Simulation summary

In$_{5}$ZrO$_{6}$(OH)$_{6}$ (No. 1) by r2SCAN meta-GGA -> net magnetization 0.00 Bohr magnetons per atom
Be$_{13}$SnTe$_{14}$ (No. 156) by HSE06 hybrid DFT -> calculated bandgap 0.99 eV
Ra$_{4}$Pb$_{3}$Sn (No. 25) by isotropic Eliashberg theory in r2SCAN -> T$_{c}$ (iso. Eliashberg, r2SCAN) 0.0 K
FeAlBP$_{3}$O$_{12}$ (No. 173) by r2SCAN+U -> bulk elastic modulus 82 GPa
Fe2MoO6 (Pbcn) by r2SCAN+U -> crystallographic density D$_{x}$ 5.32 g/cm3, energy relative to competing phases 36 meV/atom
CsTl$_{3}$Sn$_{4}$S$_{6}$ (01$\bar{1}$2) (No. 146) by r2SCAN+rVV10 (remark: perhaps lowered by a distortion) -> E$_{surf}$ 0.29 J m⁻²
Lu$_{3}$Au$_{3}$Sb$_{4}$ (No. 220) by PBEsol, Reuss's bound at 300 K -> Reuss-averaged bulk modulus at 300 K (PBEsol) 88.3 GPa
RaNiO$_{3}$ (No. 194), temperature: 300 by r2SCAN meta-GGA -> c-axis lattice thermal conductivity at 300 K from the Boltzmann transport equation with r2SCAN 57.18 W/mK